| Compound | Symmetry | Case | Functional | Remark | Result |
|---|---|---|---|---|---|
| Zn3AuPt2Y3 | P-62m | (10-10) surface, 6.3 Å thin film | MACE-MPA-0 (machine-learned potential) | - | surface energy 1.28 J/m² |
| HfTe2 | P6_3mc | Ta_Hf defect, sublattice concentration 1/8 | r2SCAN meta-GGA | doubtful | density of states within about 0.4 eV of the Fermi level 0.263 states/eV per atom |
| Sn2Pb3Se2Te3 | C2/m | - | r2SCAN meta-GGA | doubtful | electron effective mass 0.14 electron masses |
| Si5C3 | P3m1 | (11-20) surface, 4.8 Å thin film | HSE06 hybrid DFT | - | ionization energy 4.68 eV |